Computed values

an O vacancy near the interface of amorphous ZrO2 on amorphous SiO2, 1.2 Å into the amorphous ZrO2 from interface 1, total charge 0, reaction: the O vacancy + H2 → 2 H on its cations / RPBE (remark: one path at one site in one model; the bonds that change differ from those named; the H2 is bound to the site; may include a change elsewhere in the stack; not checked against measurements) / energy barrier from the initial state to the transition state 0.15 eV / backward barrier 1.57 eV / energy of reaction (final minus initial state) -1.42 eV
regular O atom near the interface of Al2O3 on cation-terminated In0.5Ga0.5As(001), 0.6 Å into the amorphous Al2O3 from interface 2, the lower cation-terminated (001) face of In0.5Ga0.5As against Al2O3, total charge +1, reaction: H in a bond of the channel → H on the interface's O / r²SCAN (remark: one path at one site in one model; the bonds that change differ from those named; not checked against measurements) / energy barrier from the initial state to the transition state 0.60 eV / backward barrier 1.16 eV / energy of reaction (final minus initial state) -0.56 eV
threefold-coordinated Si atom bonded to two N and one O, close to the Si2N2O/Si(001) interface, 3.5 Å into the amorphous Si2N2O from interface 1, total charge 0, reaction: Si• + HF → Si-F + H / LC-ωPBE (remark: one path at one site in one model; the released atom ends up bonded, not free; an end point may not be fully relaxed; not checked against measurements) / energy barrier from the initial state to the transition state 0.99 eV / backward barrier 1.46 eV / energy of reaction (final minus initial state) -0.47 eV
O-vacancy defect near the interface of an amorphous Al2O3 film on amorphous In3GaZn2O8, 2.4 Å into the amorphous In3GaZn2O8 from interface 2, total charge 0, reaction: the O vacancy + H2 → 2 H on its cations / HSE (remark: one path at one site in one model; not checked against measurements) / energy barrier from the initial state to the transition state 1.52 eV / backward barrier 1.09 eV / energy of reaction (final minus initial state) 0.44 eV